r2SCAN with half a core hole gives an O atom (neighbours In at 2.09 Å (which has 5 O), In at 2.22 Å (6 O), In at 2.24 Å (6 O), In at 2.25 Å (6 O)) in amorphous In-Ga-Zn oxide (In:Ga:Zn = 10:1:1) (defect-free, quenched sample 5, 1 eV broadening, energy scale calibrated to ZnO's measured peak) (remark: not checked against measurements; a learned potential made the glass) an O K-edge absorption cross section at the 1st of 2 peaks of 1.36 Mb and an O K-edge absorption cross section at the 2nd of 2 peaks of 1.05 Mb.

PBEsol (partly with r2SCAN force constants) + T-matrix and Boltzmann transport predicts that the Cl interstitial (Cl_i) in cubic gallium monoarsenide (charge +1, no free-carrier scattering) (remark: the same calculation in r2SCAN missed its lab check on dopants that give free carriers; the defect's scattering is probably a little low; from a small supercell, whose images affect the defect strongly; rough, as an atom is too loosely held to be harmonic) has a critical defect concentration for a 10% drop in κL at 300 K of 7e+18 cm⁻³ and a critical defect concentration for a 50% drop in κL at 300 K of 1.3e+20 cm⁻³.